PET-OMat-S (machine-learned potential) run on Be12Zr intermetallic (I4/mmm, #139) finished: lowest optical phonon frequency at Γ (imaginary shown as negative) = 229.4 cm-1
GGA-PBEsol run on Al4PAsSb2 (P3m1) finished: lowest optical phonon frequency at Γ (imaginary shown as negative) = 38.97 cm-1
GGA-PBE run on LiAg2Al intermetallic (P4/mmm, #123) finished: lowest optical phonon frequency at Γ (imaginary shown as negative) = 82.11 cm-1
Stillinger-Weber (force field) run on Hg4Se3Te (P3m1) finished: lowest optical phonon frequency at Γ (imaginary shown as negative) = 28.81 cm-1
PET-OMAD-S (machine-learned potential) run on HgTe (P3221) finished: lowest optical phonon frequency at Γ (imaginary shown as negative) = 17.48 cm-1
GGA-PBE run on Ga3PBiSb (P3m1, #156) finished: lowest optical phonon frequency at Γ (imaginary shown as negative) = 35.52 cm-1
GGA-PBEsol run on Ga2O3 (gallium oxide) (R3m, #160) finished: lowest optical phonon frequency at Γ (imaginary shown as negative) = 124.5 cm-1, average high-frequency dielectric constant = 4.374, directionally averaged long-wavelength refractive index = 2.091 [experiment: Ga2O3 (C2/m): refractive index = 1.93; Ga2O3 (β, C2/m): electronic permittivity = 3.57]
MACE-MPA-0 (machine-learned potential) run on PdPtMn2 (F-43m) (remark: not the ground state) finished: lowest optical phonon frequency at Γ (imaginary shown as negative) = 133.5 cm-1